Computed values

La2PtSn3 (space group Cm); DFT (r2SCAN); states at Fermi level with spin-orbit coupling 0.36 per eV per atom
monoclinic Zr₂TiTe₄ (space group C2/m, monoclinic); r2SCAN+rVV10; states at Fermi level with spin-orbit coupling 0.51 per eV per atom
tetragonal Zr₄TaIn₃ (space group I4/mmm, tetragonal); DFT (r2SCAN); states at Fermi level with spin-orbit coupling 0.34 per eV per atom
Li2Mg2NiPtIn2 (space group P-4m2); DFT (r2SCAN); states at Fermi level with spin-orbit coupling 0.34 per eV per atom
tetragonal Sr₂Zn₃GaSn₄ (space group P4̄m2, tetragonal); DFT (r2SCAN); states at Fermi level with spin-orbit coupling 0.23 per eV per atom
hexagonal Zr₅BSb₃ (space group P6₃/mcm, hexagonal); DFT (r2SCAN); states at Fermi level with spin-orbit coupling 0.31 per eV per atom
TiPt7Ge2 (space group I4/mmm); DFT (r2SCAN); states at Fermi level with spin-orbit coupling 0.35 per eV per atom
monoclinic Hf₄Zn₂In₅ (space group P2/m, monoclinic); DFT (r2SCAN); states at Fermi level with spin-orbit coupling 0.26 per eV per atom
Pd5AlI2 (space group I4/mmm); r2SCAN+rVV10; states at Fermi level with spin-orbit coupling 0.33 per eV per atom
orthorhombic magnesium plumbide (space group Pnma, orthorhombic); DFT (r2SCAN); states at Fermi level with spin-orbit coupling 0.23 per eV per atom
rhombohedral SrY₃Ir₈ (space group R3m, rhombohedral); DFT (r2SCAN); states at Fermi level with spin-orbit coupling 0.72 per eV per atom
monoclinic Pd₆Pt₂Al (space group C2/m, monoclinic); DFT (r2SCAN); states at Fermi level with spin-orbit coupling 1.10 per eV per atom
tetragonal Sr₂PdPt₄As₃ (space group P4̄m2, tetragonal); DFT (r2SCAN); states at Fermi level with spin-orbit coupling 0.47 per eV per atom
orthorhombic LaY₃Bi₄ (space group Cmmm, orthorhombic); r2SCAN+rVV10; states at Fermi level with spin-orbit coupling 0.15 per eV per atom
orthorhombic Y₃RhPt₂GaSn₂ (space group Amm2, orthorhombic); DFT (r2SCAN); states at Fermi level with spin-orbit coupling 0.48 per eV per atom
tetragonal Zr₂Rh₂Au (space group P4/mbm, tetragonal); DFT (r2SCAN); states at Fermi level with spin-orbit coupling 0.62 per eV per atom
hexagonal Ti₆FeSn₂ (space group P6̄2m, hexagonal); DFT (r2SCAN); states at Fermi level with spin-orbit coupling 0.60 per eV per atom
orthorhombic Pt₂Cu₃Zn₃ (space group Pmmm, orthorhombic); DFT (r2SCAN); states at Fermi level with spin-orbit coupling 0.29 per eV per atom; cohesive energy with spin-orbit coupling 3.64 eV/atom
hexagonal SrAuAs (space group P6₃/mmc, hexagonal); DFT (r2SCAN); states at Fermi level with spin-orbit coupling 0.03 per eV per atom
TaPd2Pt (space group I-4m2); DFT (r2SCAN); states at Fermi level with spin-orbit coupling 0.32 per eV per atom
rhombohedral Ag₃TeS (space group R3̄, rhombohedral); DFT (r2SCAN); states at Fermi level with spin-orbit coupling 0.57 per eV per atom
cubic SrNi₄Sb₁₂ (space group Im3̄, cubic); DFT (r2SCAN); states at Fermi level with spin-orbit coupling 0.67 per eV per atom
tetragonal WCo₂Ru (space group P4/mmm, tetragonal); DFT (r2SCAN); states at Fermi level with spin-orbit coupling 0.52 per eV per atom; cohesive energy with spin-orbit coupling 5.64 eV/atom
orthorhombic HfIrPtCu (space group Pmmm, orthorhombic); DFT (r2SCAN); states at Fermi level with spin-orbit coupling 0.18 per eV per atom; cohesive energy with spin-orbit coupling 6.15 eV/atom